DFT (PBEsol) gives SnPtYLi in F-43m, #216 an E_f of -0.96 eV per atom.
DFT (PBEsol) gives CuSc3O6 in P-1, #2 (remark: doubtful) an ε(0) of 19.7.